First-principles data

SCAN+rVV10 run on ZrSn₃S₈ in No. 156 (remark: doubtful: it includes the strain energy of another functional's geometry) finished: formation energy = -0.8 eV/atom
DFT-LDA run on Rh₄NiZn in No. 12, (100)-oriented surface, film 13.0 angstroms in thickness finished: density of states within about 0.2 eV of the Fermi level = 1.623 states/eV per atom
r2SCAN meta-GGA run on HfZr5N6 in P-6m2, Pb substituting for Zr (site 1 of 3), 1 in 20 finished: density of states within about 0.4 eV of the Fermi level = 0.260 states/eV per atom
vdW-DF3-opt2 run on Sc₂Pt₃Sn in No. 164, (101̄0)-oriented surface, film 11.9 angstroms in thickness finished: density of states within about 0.2 eV of the Fermi level = 0.499 states/eV per atom
EAM (force field) run on Au₄Cu in No. 139, (101)-oriented surface, film 8.5 angstroms in thickness finished: surface energy = 1.3 J/m2; vs lab value: Cu0.2Au0.8 (alloy): mean surface energy 1.14 J/m² (1123 K)
HSE06 hybrid DFT run on Mg4MnSTe4 in I-4, (100) surface, 14.7 Å film finished: electron affinity = 3.9 eV
HISS run on TaCo₆Si₆ in No. 191, (101̄1)-oriented surface, film 7.3 angstroms in thickness finished: work function = 5.2 eV
r2SCAN meta-GGA run on NbWSSe3 in Pmn21, sheet, 2 layers finished: density of states within about 0.2 eV of the Fermi level = 0.414 states/eV per atom
MS0 run on Tl₃SeF in No. 11, (100)-oriented surface, film 15.2 angstroms in thickness finished: ionization energy = 3.8 eV
PET-OMat-S (machine-learned potential) run on ScIn3S6 in P21/m finished: formation energy = -0.8 eV/atom
HSE06 hybrid DFT run on PtPd2Al in I4/mcm, (101) surface, 4.4 Å film (remark: doubtful: it includes the strain energy of another functional's geometry) finished: surface energy = 1.6 J/m2
r2SCAN meta-GGA run on elemental iron in No. 225, (001)-oriented surface, film 6.8 angstroms in thickness (remark: doubtful) finished: net magnetic moment = 2.8 μB/atom
HSE06 hybrid DFT run on NbRuCu₄ in No. 216 finished: Poisson's ratio (Hill average) = 0.390
DFT (PBEsol) run on InAlGaP₂As in No. 5 finished: volume = 23 Å³/atom
HISS+SOC run on BaPdSn₃, thin (100)-oriented layer, about 10 Å thick, with platinum in place of the outermost palladium finished: work function = 4.0 eV
rev-vdW-DF2 run on tungsten sulfide selenide in No. 12 (remark: doubtful) finished: mean electron effective mass = 0.51 m_e
r2SCAN meta-GGA run on CaMnRhP₂ in No. 119 finished: density of states within about 0.2 eV of the Fermi level = 0.386 states/eV per atom
DFT (PBEsol) run on indium gallium zinc oxide in No. 160, rhenium atom occupying a gallium lattice site, site fraction 1/4 finished: substitution energy = 4.9 eV
DFT (PBEsol) run on HgZn₃S₃Se in No. 160, neutral vacancy on the selenium sublattice (next to 4 Zn), 48-atom cell, chemical potentials of the pure elements finished: formation energy = 3.5 eV
HSE06 hybrid DFT run on Fe₂NiAs in No. 139, (100)-oriented surface, film 7.0 angstroms in thickness (remark: doubtful: the cells may be in different spin or electronic states, so their differences needn't come from the stated change) finished: net magnetic moment = 1.5 μB/atom
HISS run on CoNi₄Cu₅ in No. 12, (100)-oriented surface, film 12.4 angstroms in thickness (remark: doubtful: it includes the strain energy of another functional's geometry) finished: surface energy = 0.7 J/m2
DFT (PBEsol) run on scandium monogermanide in No. 62, lead atom occupying a germanium lattice site, x_Pb = 25% finished: density of states within about 0.4 eV of the Fermi level = 0.542 states/eV per atom
r2SCAN meta-GGA run on scandium monoantimonide in No. 194, (112̄0)-oriented surface, film 4.1 angstroms in thickness finished: mean distance to the nearest neighbour = 2.850 Å, distance between the film's outermost nuclei = 2.784 Å, shortest distance between two atoms = 2.849 Å
HSE03 run on TiMoAl2 in Imm2, (010) surface, 10.5 Å film (remark: doubtful: it includes the strain energy of another functional's geometry) finished: surface energy = 2.0 J/m2